First-principles data

| compound | symmetry | system | functional | result |
|---|---|---|---|---|
| PtNa2O2 | No. 71 | - | r2SCAN | lowest optical phonon frequency at Γ (imaginary shown as negative) 138.5 cm-1; average ε∞ 4.152; long-wavelength refractive index n∞ averaged over polarisation directions 2.038 |
| germanium selenide (GeSe) | - | free-standing 2D crystal, biaxial strain ε∥ = +0.75% | PBE | lowest optical phonon frequency at Γ (imaginary shown as negative) 73.63 cm-1 |